## BaPbSn2O6 in P4/mmm
r2SCAN meta-GGA results
formation energy per atom: -2.04 eV atom⁻¹

## Ga5As4Sb in R-3m
DFT (PBEsol) results
formation energy per atom: -0.04 eV atom⁻¹